Crystal & Space group & Functional & Energy of formation [eV/atom] \\
\hline
trigonal In₂TaTi₃C₂ & P3m1 & r2SCAN+rVV10 & -0.75 \\